We ran GGA-PBEsol on a neutral vacancy on the Sn sublattice (site 1 of 2) in orthorhombic Hf1 O8 Sn3 (space group Immm) (24-atom cell) (remark: doubtful) and found that its net spin magnetisation per cell is 3.999 Bohr magnetons. We ran PBEsol+SOC on a neutral F interstitial in CdFe2O4 (space group I41/amd) (28-atom cell) (remark: doubtful: the moment doesn't fit the electron count, so bands are partly filled on this k-mesh) and found that its net spin magnetisation per cell is 1.337 Bohr magnetons, its largest local spin magnetic moment μ_spin is 3.748 Bohr magnetons and its maximum absolute m_orb over all atomic sites is 0.037 Bohr magnetons. We ran TM on a neutral Pu vacancy in PuAl2 (space group Fd-3m) (24-atom cell) (remark: doubtful: the cell isn't fully relaxed) and found that its net spin magnetisation per cell is 5.626 Bohr magnetons and its largest local spin magnetic moment μ_spin is 5.097 Bohr magnetons. We ran GGA-PBEsol on F substituting for O (site 5 of 8) in triclinic O8 Se2 Sr1 U1 (space group P-1) (1 in 16) and found that its net spin magnetisation per cell is 1 Bohr magnetons. When Ga substituting for Sn in cubic F6 Sn1 Sr1 (space group Fm-3m) (1 in 4) is calculated with r2SCAN meta-GGA, the net spin magnetisation per cell is 1 Bohr magnetons and the largest local spin magnetic moment μ_spin is 0.163 Bohr magnetons. When Li substituting for Na in monoclinic La2 Na1 O6 Ru1 (space group P2_1/c) (1 in 4) is calculated with GGA-PBEsol (remark: not the ground state), the net spin magnetisation per cell is 12 Bohr magnetons and the largest local spin magnetic moment μ_spin is 1.608 Bohr magnetons. When a neutral vacancy on the Ge sublattice in rhombohedral Ge1 Mn3 Nb2 (space group R-3m) (24-atom cell) is calculated with revTPSS (remark: doubtful), the net spin magnetisation per cell is 15.63 Bohr magnetons. When Ta substituting for Ti (site 3 of 3) in monoclinic lithium trititanate (space group P2_1/m) (1 in 12) is calculated with DD-r²SCANH (remark: doubtful), the net spin magnetisation per cell is 0.000 Bohr magnetons and the largest local spin magnetic moment μ_spin is 0.259 Bohr magnetons. We ran DFT-LDA on neutral interstitial F in trigonal Al1 H6 Li1 Rb2 (space group P-3m1) (60-atom cell) (remark: doubtful: the moment doesn't fit the electron count, so bands are partly filled on this k-mesh) and found that its net spin magnetisation per cell is 0.890 Bohr magnetons and its largest local spin magnetic moment μ_spin is 0.078 Bohr magnetons. When Bi substituting for S (site 3 of 3) in rhombohedral ordered ZnS0.6Te0.4 (space group R3m) (1 in 12) is calculated with GGA-PBEsol (remark: doubtful: the moment doesn't fit the electron count, so bands are partly filled on this k-mesh), the net spin magnetisation per cell is 0.555 Bohr magnetons and the largest local spin magnetic moment μ_spin is 0.075 Bohr magnetons. We ran GGA-PBEsol on a neutral vacancy on the Rb sublattice (site 2 of 2) in monoclinic In1 O4 Rb2 Tl1 (space group P2/m) (32-atom cell) and found that its net spin magnetisation per cell is 0.999 Bohr magnetons and its largest local spin magnetic moment μ_spin is 0.064 Bohr magnetons. When Er substituting for Al in Rh2O3(II)-type alumina (1 in 16) is calculated with r2SCAN meta-GGA, the net spin magnetisation per cell is 3 Bohr magnetons and the largest local spin magnetic moment μ_spin is 2.933 Bohr magnetons. We ran GGA-PBEsol on a neutral vacancy on the F sublattice in trigonal Al1 Ba1 F6 Li1 (space group P312) (27-atom cell) and found that its net spin magnetisation per cell is 1 Bohr magnetons and its largest local spin magnetic moment μ_spin is 0.085 Bohr magnetons. We ran GGA-PBEsol on neutral interstitial H in orthorhombic Ba1 O8 Si2 U1 (space group Cmcm) (24-atom cell) and found that its net spin magnetisation per cell is 1 Bohr magnetons. When Co substituting for Al in chalcopyrite silver aluminum selenide (25% Co) is calculated with r²SCAN+rVV10 (remark: doubtful), the net spin magnetisation per cell is 2.085 Bohr magnetons. When a neutral Bi vacancy in ScBi2S4Br (space group C2/m) (48-atom cell) is calculated with GGA-PBEsol (remark: doubtful: it relaxed to a cell whose proportions differ from the given one's by over 8%), the net spin magnetisation per cell is 0.149 Bohr magnetons and the largest local spin magnetic moment μ_spin is 0.036 Bohr magnetons.